{"formula": "FeAu2", "sg": "C2/m", "xc": "r²SCAN", "states at the Fermi level per eV per atom of its element (Fe 3d)": 0.72, "states at the Fermi level per eV per atom of its element (Au 5d)": 0.098}
{"formula": "La2Pt3AgAl4", "sg": "P-4m2", "xc": "r²SCAN", "states at the Fermi level per eV per atom of its element (La 5d)": 1.05, "states at the Fermi level per eV per atom of its element (La 4f)": 0.099, "states at the Fermi level per eV per atom of its element (Pt 5d)": 0.29, "states at the Fermi level per eV per atom of its element (Ag 4d)": 0.088, "states at the Fermi level per eV per atom of its element (Al 3p)": 0.68}
{"formula": "hafnium indium carbide MAX phase", "xc": "r²SCAN", "states at the Fermi level per eV per atom of its element (Hf 5d)": 0.37, "states at the Fermi level per eV per atom of its element (In 5s)": 0.029, "states at the Fermi level per eV per atom of its element (In 5p)": 0.10, "states at the Fermi level per eV per atom of its element (C 2p)": 0.028}
{"formula": "PdPtCuGa", "sg": "F-43m", "xc": "r²SCAN", "states at the Fermi level per eV per atom of its element (Pd 4d)": 0.35, "states at the Fermi level per eV per atom of its element (Pt 5d)": 0.37, "states at the Fermi level per eV per atom of its element (Cu 3d)": 0.12, "states at the Fermi level per eV per atom of its element (Ga 4s)": 0.060, "states at the Fermi level per eV per atom of its element (Ga 4p)": 0.42}
{"formula": "YbPdIn4", "sg": "Cmcm", "xc": "r²SCAN", "states at the Fermi level per eV per atom of its element (Yb 5d)": 0.36, "states at the Fermi level per eV per atom of its element (Yb 4f)": 0.92, "states at the Fermi level per eV per atom of its element (Pd 4d)": 0.15, "states at the Fermi level per eV per atom of its element (In 5s)": 0.059, "states at the Fermi level per eV per atom of its element (In 5p)": 0.25}
{"formula": "ScCu5Zn7", "sg": "Imm2", "xc": "r²SCAN", "states at the Fermi level per eV per atom of its element (Sc 3d)": 1.65, "states at the Fermi level per eV per atom of its element (Cu 3d)": 0.10, "states at the Fermi level per eV per atom of its element (Zn 3d)": 0.009}
{"formula": "Cr2Ru5Ir", "sg": "Amm2", "xc": "r²SCAN", "states at the Fermi level per eV per atom of its element (Cr 3d)": 0.51, "states at the Fermi level per eV per atom of its element (Ru 4d)": 0.53, "states at the Fermi level per eV per atom of its element (Ir 5d)": 0.36}
{"formula": "BaGaSn3", "sg": "I4mm", "xc": "r²SCAN", "states at the Fermi level per eV per atom of its element (Ba 5d)": 0.29, "states at the Fermi level per eV per atom of its element (Ga 4s)": 0.083, "states at the Fermi level per eV per atom of its element (Ga 4p)": 0.17, "states at the Fermi level per eV per atom of its element (Sn 5s)": 0.061, "states at the Fermi level per eV per atom of its element (Sn 5p)": 0.34}
{"formula": "NbAu2Zn", "sg": "P4/mmm", "xc": "r²SCAN", "states at the Fermi level per eV per atom of its element (Nb 4d)": 1.50, "states at the Fermi level per eV per atom of its element (Au 5d)": 0.16, "states at the Fermi level per eV per atom of its element (Zn 3d)": 0.007}
{"formula": "Cu3Sn4", "sg": "C2/m", "xc": "r²SCAN", "states at the Fermi level per eV per atom of its element (Cu 3d)": 0.094, "states at the Fermi level per eV per atom of its element (Sn 5s)": 0.10, "states at the Fermi level per eV per atom of its element (Sn 5p)": 0.34}
{"formula": "NiCu4Zn15", "sg": "P4/mmm", "xc": "r²SCAN", "states at the Fermi level per eV per atom of its element (Ni 3d)": 0.38, "states at the Fermi level per eV per atom of its element (Cu 3d)": 0.045, "states at the Fermi level per eV per atom of its element (Zn 3d)": 0.005}
{"formula": "Ca2AgZn3Ge4", "sg": "P-4m2", "xc": "r²SCAN", "states at the Fermi level per eV per atom of its element (Ca 3d)": 0.21, "states at the Fermi level per eV per atom of its element (Ag 4d)": 0.090, "states at the Fermi level per eV per atom of its element (Zn 3d)": 0.014, "states at the Fermi level per eV per atom of its element (Ge 4s)": 0.045, "states at the Fermi level per eV per atom of its element (Ge 4p)": 0.39}
{"formula": "La5In2Si", "sg": "Pbam", "xc": "r²SCAN", "states at the Fermi level per eV per atom of its element (La 5d)": 0.78, "states at the Fermi level per eV per atom of its element (La 4f)": 0.097, "states at the Fermi level per eV per atom of its element (In 5s)": 0.025, "states at the Fermi level per eV per atom of its element (In 5p)": 0.52, "states at the Fermi level per eV per atom of its element (Si 3p)": 0.38}
{"formula": "ordered Sr0.5Ca0.5Sn3", "sg": "P4/mmm", "xc": "r²SCAN", "states at the Fermi level per eV per atom of its element (Sr 4d)": 0.19, "states at the Fermi level per eV per atom of its element (Ca 3d)": 0.17, "states at the Fermi level per eV per atom of its element (Sn 5s)": 0.025, "states at the Fermi level per eV per atom of its element (Sn 5p)": 0.23}
{"formula": "Sc6Bi5Sb", "sg": "C2/m", "xc": "r2SCAN+rVV10", "states at the Fermi level per eV per atom of its element (Sc 3d)": 0.22, "states at the Fermi level per eV per atom of its element (Bi 6s)": 0.001, "states at the Fermi level per eV per atom of its element (Bi 6p)": 0.078, "states at the Fermi level per eV per atom of its element (Sb 5s)": 0.001, "states at the Fermi level per eV per atom of its element (Sb 5p)": 0.064}
{"formula": "Y2Rh5ZnGe2", "sg": "P4/mbm", "xc": "r²SCAN", "states at the Fermi level per eV per atom of its element (Y 4d)": 0.15, "states at the Fermi level per eV per atom of its element (Rh 4d)": 0.18, "states at the Fermi level per eV per atom of its element (Zn 3d)": 0.004, "states at the Fermi level per eV per atom of its element (Ge 4s)": 0.024, "states at the Fermi level per eV per atom of its element (Ge 4p)": 0.11}
{"formula": "Ni9IrGa2", "sg": "P4/mmm", "xc": "r²SCAN", "states at the Fermi level per eV per atom of its element (Ni 3d)": 0.98, "states at the Fermi level per eV per atom of its element (Ir 5d)": 1.05, "states at the Fermi level per eV per atom of its element (Ga 4s)": 0.047, "states at the Fermi level per eV per atom of its element (Ga 4p)": 0.19}
{"formula": "HfRuPtZn", "sg": "F-43m", "xc": "r²SCAN", "states at the Fermi level per eV per atom of its element (Hf 5d)": 0.099, "states at the Fermi level per eV per atom of its element (Ru 4d)": 0.12, "states at the Fermi level per eV per atom of its element (Pt 5d)": 0.049, "states at the Fermi level per eV per atom of its element (Zn 3d)": 0.002}
{"formula": "Ti6Mn5Co", "sg": "Immm", "xc": "r²SCAN", "states at the Fermi level per eV per atom of its element (Ti 3d)": 0.44, "states at the Fermi level per eV per atom of its element (Mn 3d)": 0.79, "states at the Fermi level per eV per atom of its element (Co 3d)": 0.38}
{"formula": "Na5Ce3Te8", "sg": "R-3m", "xc": "r2SCAN+rVV10", "states at the Fermi level per eV per atom of its element (Ce 5d)": 0.003, "states at the Fermi level per eV per atom of its element (Ce 4f)": 3.71, "states at the Fermi level per eV per atom of its element (Te 5s)": 0.00, "states at the Fermi level per eV per atom of its element (Te 5p)": 0.005}
{"formula": "ZrNbGeC", "sg": "P-3m1", "xc": "r²SCAN", "states at the Fermi level per eV per atom of its element (Zr 4d)": 0.44, "states at the Fermi level per eV per atom of its element (Nb 4d)": 0.57, "states at the Fermi level per eV per atom of its element (Ge 4s)": 0.021, "states at the Fermi level per eV per atom of its element (Ge 4p)": 0.30, "states at the Fermi level per eV per atom of its element (C 2p)": 0.077}
{"formula": "La4SiAsTe2", "sg": "P2/m", "xc": "r2SCAN+rVV10", "states at the Fermi level per eV per atom of its element (La 5d)": 0.46, "states at the Fermi level per eV per atom of its element (La 4f)": 0.057, "states at the Fermi level per eV per atom of its element (Si 3p)": 0.11, "states at the Fermi level per eV per atom of its element (As 4s)": 0.001, "states at the Fermi level per eV per atom of its element (As 4p)": 0.048, "states at the Fermi level per eV per atom of its element (Te 5s)": 0.001}
{"formula": "Y4Rh2IrCu", "sg": "P4/mmm", "xc": "r²SCAN", "states at the Fermi level per eV per atom of its element (Y 4d)": 0.45, "states at the Fermi level per eV per atom of its element (Rh 4d)": 0.44, "states at the Fermi level per eV per atom of its element (Ir 5d)": 0.50, "states at the Fermi level per eV per atom of its element (Cu 3d)": 0.11}
{"formula": "Y2Rh3ZnSi4", "sg": "P-4m2", "xc": "r²SCAN", "states at the Fermi level per eV per atom of its element (Y 4d)": 0.64, "states at the Fermi level per eV per atom of its element (Rh 4d)": 0.50, "states at the Fermi level per eV per atom of its element (Zn 3d)": 0.021, "states at the Fermi level per eV per atom of its element (Si 3p)": 0.37}
{"formula": "Ni3Al2Si", "sg": "Cmmm", "xc": "r²SCAN", "states at the Fermi level per eV per atom of its element (Ni 3d)": 0.42, "states at the Fermi level per eV per atom of its element (Al 3p)": 0.18, "states at the Fermi level per eV per atom of its element (Si 3p)": 0.29}
{"formula": "BaZnAs2", "sg": "I4/mmm", "xc": "r2SCAN+rVV10", "states at the Fermi level per eV per atom of its element (Ba 5d)": 0.19, "states at the Fermi level per eV per atom of its element (Zn 3d)": 0.001, "states at the Fermi level per eV per atom of its element (As 4s)": 0.002, "states at the Fermi level per eV per atom of its element (As 4p)": 0.15}
{"formula": "BiCu3Ni4O12", "sg": "Im-3", "xc": "r2SCAN+U", "states at the Fermi level per eV per atom of its element (Bi 6s)": 0.027, "states at the Fermi level per eV per atom of its element (Bi 6p)": 0.006, "states at the Fermi level per eV per atom of its element (Cu 3d)": 0.068, "states at the Fermi level per eV per atom of its element (Ni 3d)": 0.22, "states at the Fermi level per eV per atom of its element (O 2p)": 0.19}
{"formula": "YMnRuC2", "sg": "I-4m2", "xc": "r²SCAN", "states at the Fermi level per eV per atom of its element (Y 4d)": 0.49, "states at the Fermi level per eV per atom of its element (Mn 3d)": 0.58, "states at the Fermi level per eV per atom of its element (Ru 4d)": 0.41, "states at the Fermi level per eV per atom of its element (C 2p)": 0.20}
{"formula": "Pd9InGa2", "sg": "P4/mmm", "xc": "r²SCAN", "states at the Fermi level per eV per atom of its element (Pd 4d)": 0.81, "states at the Fermi level per eV per atom of its element (In 5s)": 0.18, "states at the Fermi level per eV per atom of its element (In 5p)": 0.16, "states at the Fermi level per eV per atom of its element (Ga 4s)": 0.20, "states at the Fermi level per eV per atom of its element (Ga 4p)": 0.15}
{"formula": "MgZr3Ti", "sg": "C2/m", "xc": "r²SCAN", "states at the Fermi level per eV per atom of its element (Zr 4d)": 0.88, "states at the Fermi level per eV per atom of its element (Ti 3d)": 0.82}
{"formula": "SrAu12", "sg": "I4/mmm", "xc": "r²SCAN", "states at the Fermi level per eV per atom of its element (Sr 4d)": 0.26, "states at the Fermi level per eV per atom of its element (Au 5d)": 0.068}
{"formula": "Ca4PtAu3", "sg": "Pmm2", "xc": "r²SCAN", "states at the Fermi level per eV per atom of its element (Ca 3d)": 0.34, "states at the Fermi level per eV per atom of its element (Pt 5d)": 0.11, "states at the Fermi level per eV per atom of its element (Au 5d)": 0.035}